Simulation summary

TaRuGa in P-62m by r²SCAN -> imaginary dielectric function ε2 (interband only) at 0.5 eV 20, imaginary dielectric function ε2 (interband only) at 0.75 eV 13, imaginary dielectric function ε2 (interband only) at 1 eV 16, imaginary dielectric function ε2 (interband only) at 1.25 eV 17, imaginary dielectric function ε2 (interband only) at 1.5 eV 20, imaginary dielectric function ε2 (interband only) at 2 eV 31
tetragonal Pd1 Rh2 Sn2 in P4/mbm by r²SCAN -> imaginary dielectric function ε2 (interband only) at 0.5 eV 41, imaginary dielectric function ε2 (interband only) at 0.75 eV 32, imaginary dielectric function ε2 (interband only) at 1 eV 27, imaginary dielectric function ε2 (interband only) at 1.25 eV 24, imaginary dielectric function ε2 (interband only) at 1.5 eV 18, imaginary dielectric function ε2 (interband only) at 2 eV 13
MgMn2RuC in P4/mmm by r²SCAN -> imaginary dielectric function ε2 (interband only) at 0.5 eV 32, imaginary dielectric function ε2 (interband only) at 0.75 eV 27, imaginary dielectric function ε2 (interband only) at 1 eV 18, imaginary dielectric function ε2 (interband only) at 1.25 eV 23, imaginary dielectric function ε2 (interband only) at 1.5 eV 23, imaginary dielectric function ε2 (interband only) at 2 eV 15
tetragonal Al1 Ti1 Zn1 Zr1 in P4mm by r²SCAN -> imaginary dielectric function ε2 (interband only) at 3 eV 13, imaginary dielectric function ε2 (interband only) at 5 eV 8.8
tetragonal Al3 Ni1 Pt4 Y2 in P-4m2 by r²SCAN -> imaginary dielectric function ε2 (interband only) at 3 eV 7.5, imaginary dielectric function ε2 (interband only) at 5 eV 7.7
Zn28In in I-43m by r²SCAN -> imaginary dielectric function ε2 (interband only) at 0.5 eV 152, imaginary dielectric function ε2 (interband only) at 0.75 eV 77, imaginary dielectric function ε2 (interband only) at 1 eV 42, imaginary dielectric function ε2 (interband only) at 1.25 eV 50, imaginary dielectric function ε2 (interband only) at 1.5 eV 41, imaginary dielectric function ε2 (interband only) at 2 eV 22
orthorhombic Ga2 Mg1 Pd1 Sr1 in Imm2 by r²SCAN -> imaginary dielectric function ε2 (interband only) at 0.5 eV 46, imaginary dielectric function ε2 (interband only) at 0.75 eV 34, imaginary dielectric function ε2 (interband only) at 1 eV 25, imaginary dielectric function ε2 (interband only) at 1.25 eV 27, imaginary dielectric function ε2 (interband only) at 1.5 eV 26, imaginary dielectric function ε2 (interband only) at 2 eV 17
Pd3InP in P1 by r²SCAN -> imaginary dielectric function ε2 (interband only) at 3 eV 12, imaginary dielectric function ε2 (interband only) at 5 eV 7.1
orthorhombic C4 Hf1 Nb3 in Cmmm by r²SCAN -> imaginary dielectric function ε2 (interband only) at 0.5 eV 56, imaginary dielectric function ε2 (interband only) at 0.75 eV 20, imaginary dielectric function ε2 (interband only) at 1 eV 12, imaginary dielectric function ε2 (interband only) at 1.25 eV 11, imaginary dielectric function ε2 (interband only) at 1.5 eV 10, imaginary dielectric function ε2 (interband only) at 2 eV 8.8
tetragonal B2 Ga1 Mg2 Rh5 in P4/mbm by r²SCAN -> imaginary dielectric function ε2 (interband only) at 0.5 eV 60, imaginary dielectric function ε2 (interband only) at 0.75 eV 44, imaginary dielectric function ε2 (interband only) at 1 eV 28, imaginary dielectric function ε2 (interband only) at 1.25 eV 17, imaginary dielectric function ε2 (interband only) at 1.5 eV 16, imaginary dielectric function ε2 (interband only) at 2 eV 16
tetragonal Al2 Co2 Fe1 Ir1 Mn2 in P-4m2 by r²SCAN -> imaginary dielectric function ε2 (interband only) at 0.5 eV 48, imaginary dielectric function ε2 (interband only) at 0.75 eV 34, imaginary dielectric function ε2 (interband only) at 1 eV 22, imaginary dielectric function ε2 (interband only) at 1.25 eV 20, imaginary dielectric function ε2 (interband only) at 1.5 eV 21, imaginary dielectric function ε2 (interband only) at 2 eV 23
tetragonal Ba2 Ga3 In1 Pt4 in P-4m2 by r²SCAN -> imaginary dielectric function ε2 (interband only) at 0.5 eV 58, imaginary dielectric function ε2 (interband only) at 0.75 eV 54, imaginary dielectric function ε2 (interband only) at 1 eV 30, imaginary dielectric function ε2 (interband only) at 1.25 eV 24, imaginary dielectric function ε2 (interband only) at 1.5 eV 21, imaginary dielectric function ε2 (interband only) at 2 eV 14
orthorhombic Cu2 Ga1 La3 in Cmmm by r²SCAN -> imaginary dielectric function ε2 (interband only) at 3 eV 11, imaginary dielectric function ε2 (interband only) at 5 eV 8.0
orthorhombic Os1 Sm3 in Pnma by r²SCAN -> imaginary dielectric function ε2 (interband only) at 3 eV 16, imaginary dielectric function ε2 (interband only) at 5 eV 6.0
orthorhombic Mg2 Pd5 Si1 in Pbam by r²SCAN -> imaginary dielectric function ε2 (interband only) at 0.5 eV 28, imaginary dielectric function ε2 (interband only) at 0.75 eV 42, imaginary dielectric function ε2 (interband only) at 1 eV 59, imaginary dielectric function ε2 (interband only) at 1.25 eV 45, imaginary dielectric function ε2 (interband only) at 1.5 eV 39, imaginary dielectric function ε2 (interband only) at 2 eV 19
Ti2CrCo in Fm-3m by r²SCAN -> imaginary dielectric function ε2 (interband only) at 3 eV 16, imaginary dielectric function ε2 (interband only) at 5 eV 9.4